Crystal	Space group	Case	Theory	Result	measured
monoclinic Ge2 Ru1 Si2 Zr1	C2	under uniaxial strain of -1% in the [010] direction	PBEsol	mean atomic volume 15.0 Å³/atom	-
In2TeSe	P63mc	-	r2SCAN+D3(BJ)	conduction-band effective mass 0.10 m0	-
trigonal Co7 Pd2 Sn3	P3m1	-	PBEsol	a 4.210 Å; c-axis length 10.46 Å; ρ_calc 10.15 g cm⁻³; nearest-neighbor distance averaged over all atoms 2.497 Å	-
Heusler Co2MnSi	Fm-3m	-	LDA	highest spin moment of any atom 2.841 Bohr magnetons	ordered moment 3.6 μB (L21, for Mn)